Computed values

We ran DFT (r2SCAN) on TiReFeAl [F-43m] and found that its energy of formation is -0.24 eV/atom.
When Gd3(OH)3S3·H2O [Cm] is calculated with r2SCAN+rVV10, the energy of formation is -2.00 eV/atom.
We ran r2SCAN+rVV10 on Sm5Mg4N7S4 [P4/mmm] and found that its energy of formation is -1.54 eV/atom.
We ran DFT (r2SCAN) on Ag2HgSiS4 [I-42m] and found that its energy of formation is -0.41 eV/atom.
We ran hybrid DFT (HSE06) on RaBaPbTeO6 [I-4] and found that its energy of formation is -1.88 eV/atom.
When SiP2 (silicon diphosphide) [P2] is calculated with r2SCAN+rVV10, the energy of formation is 0.02 eV/atom.
When Co3Ni [Pnma] is calculated with DFT (r2SCAN), the energy of formation is 0.02 eV/atom.
We ran DFT (r2SCAN) on ScPdP [Pnma] and found that its energy of formation is -1.33 eV/atom.
We ran DFT-PBE on Ba2HgSb2 [Ibam] and found that its energy of formation is -0.84 eV/atom.
When KYPtSn [F-43m] is calculated with DFT (r2SCAN), the energy of formation is -0.47 eV/atom.
When RuMoF6 [R-3] is calculated with r2SCAN+rVV10, the energy of formation is -2.24 eV/atom.
When YIrAl [Pnma] is calculated with DFT (r2SCAN), the energy of formation is -1.01 eV/atom.
We ran DFT (r2SCAN) on Ca2Cr2Si2C [I4/mmm] and found that its energy of formation is -0.32 eV/atom.
When NdCu2Sn2 [P4/nmm] is calculated with DFT (r2SCAN), the energy of formation is -0.45 eV/atom.
When MgOs2Si2 [I4/mmm] is calculated with r2SCAN+rVV10, the energy of formation is -0.30 eV/atom.
When RbYSe2 [R-3m] is calculated with r2SCAN+rVV10, the energy of formation is -2.04 eV/atom.
We ran DFT (r2SCAN) on YbIn [Pm-3m] and found that its energy of formation is -0.62 eV/atom.
When Mn(AsF6)F2 [C2] is calculated with r2SCAN+U+rVV10, the energy of formation is -2.38 eV/atom.
We ran DFT (r2SCAN) on HfGeTe [P4/nmm] and found that its energy of formation is -0.76 eV/atom.
When Cd2(CN2)F2 [P2/m] is calculated with DFT (r2SCAN), the energy of formation is -1.04 eV/atom.
When Ca2Pd6Zn11 [R-3m] is calculated with DFT (r2SCAN), the energy of formation is -0.48 eV/atom.
We ran DFT (r2SCAN) on Ca2Co3Fe2O10 [P1] and found that its energy of formation is -1.88 eV/atom.
When Sr2AlTaO6 (strontium aluminum tantalate) [I4/m] is calculated with DFT-PBE, the energy of formation is -3.06 eV/atom.
We ran DFT-PBE on NdMg2 [Fd-3m] and found that its energy of formation is -0.10 eV/atom.